Formula  Symmetry  Method  Bulk modulus [GPa]
ZnMg3Se4  I-42m  GGA-PBEsol  52
TiNb2Si2  P4/mbm  PET-MAD-S 1.6 (machine-learned potential)  159
GaIn3Zn4Zr8  Immm  MACE-MPA-0 (machine-learned potential)  91
Ag2HgSiS3Te  Cm  GGA-PBEsol  48